{"formula": "monoclinic P21/c ZrO2 with 12.5% cation-site Gd doping and 3.12% of O sites vacant for charge compensation", "case": "lattice-matched to the polar phase's (001) plane under +2% biaxial strain, own minimum-energy orientation, cation disorder from a single Zr28Gd4O62 SQS", "xc": "DFT (LDA)", "remark": "not checked against measurements", "short lattice constant of the pseudocubic cell [angstrom]": 5.145, "length of the middle pseudocubic axis [angstrom]": 5.166, "longest pseudocubic lattice parameter [angstrom]": 5.333}
{"formula": "La/P co-doped tetragonal Hf0.5Zr0.5O2 (P42/nmc) with 3.12% La and 3.12% P on the cation sites", "case": "σ = 0, single SQS configuration, Hf15Zr15LaPO64", "xc": "r2SCAN+rVV10", "remark": "not checked against measurements", "short lattice constant of the pseudocubic cell [angstrom]": 5.082, "length of the middle pseudocubic axis [angstrom]": 5.088, "longest pseudocubic lattice parameter [angstrom]": 5.206}
{"formula": "tetragonal (P42/nmc) Hf0.5Zr0.5O2 with Sr on 3.12% of the cation sites and Ta on 6.25% of the cation sites", "case": "stress-free, one quasi-random Zr15Hf14Ta2SrO64 cell", "xc": "DFT (LDA)", "remark": "not checked against measurements; the tetragonal cell is distorted, and is tetragonal only on average", "short lattice constant of the pseudocubic cell [angstrom]": 5.050, "length of the middle pseudocubic axis [angstrom]": 5.057, "longest pseudocubic lattice parameter [angstrom]": 5.105}
{"formula": "Mg-substituted Pbca ZrO2 (3.12% of cation sites) carrying both compensating (1.56%) and uncompensated (1.56%) vacancies on the O sublattice", "case": "σ = 0, single SQS configuration, Zr31MgO62", "xc": "DFT-r2SCAN", "remark": "not checked against measurements", "short lattice constant of the pseudocubic cell [angstrom]": 5.042, "length of the middle pseudocubic axis [angstrom]": 5.101, "longest pseudocubic lattice parameter [angstrom]": 5.256}